mBEEF gives Cd<sub>3</sub>HgSe<sub>4</sub> (Pm-3m) a density of states N(E) averaged over approximately E<sub>F</sub> ± 0.4 eV of 0.183 states/eV per atom.
PET-MAD-S 1.6 (machine-learned potential) predicts that wurtzite InAs (P63mc) (+2% uniaxial strain along [11-20], other dimensions held) has a strain energy of 3.288 meV/atom and a longitudinal stress in uniaxial tension (+) or compression (−) of 1.837 GPa.
PBEsol+DMFT predicts that Ta<sub>2</sub>NbAsP<sub>2</sub> (Amm2) has a largest long-lived d-shell local moment in the paramagnetic state of 0.057 μB, a largest equal-time local magnetic moment of any d shell of 1.716 μB and a quasiparticle mass renormalization of 1.033.
GGA-PBEsol predicts that Ir3ZnGa2 (P4/mmm) has a ρλ perpendicular to the c-axis of 13.72 10⁻¹⁶ Ω m², a ρ<sub>0λ</sub> along c of 17.01 10⁻¹⁶ Ω m², a Voigt-Reuss-Hill Poisson ratio ν<sub>VRH</sub> of 0.317, a speed of sound (longitudinal, polycrystalline) of 4.885 km s⁻¹, a transverse wave speed c<sub>T</sub> in a polycrystalline solid of 2.526 km s⁻¹ and a Debye temperature from elastic wave velocities of 352.9 K.
TASK predicts that Re<sub>3</sub>S<sub>3</sub>SeTe<sub>2</sub> (Cm) has a highest spin magnetic moment among all atomic sites of 0.710 μB.
MACE-MPA-0 (machine-learned potential) gives Ag<sub>4</sub>Au<sub>4</sub>Ge (I4/mmm) a stiffness matrix element C44 of 22.78 GPa, a Voigt-Reuss-Hill Poisson ratio ν<sub>VRH</sub> of 0.412, a speed of sound (longitudinal, polycrystalline) of 2.985 km s⁻¹, a transverse wave speed c<sub>T</sub> in a polycrystalline solid of 1.153 km s⁻¹ and a Debye temperature from elastic wave velocities of 148.5 K.
HSE gives Sc<sub>3</sub>In<sub>2</sub>N<sub>5</sub> (I4/mmm) (remark: doubtful: it includes the strain energy of another functional's geometry) an enthalpy of formation of -1.1 eV atom⁻¹.
PET-MAD-S 1.6 (machine-learned potential) gives MgAgI<sub>3</sub> (R-3) a volume per atom of 35 Å^3/atom.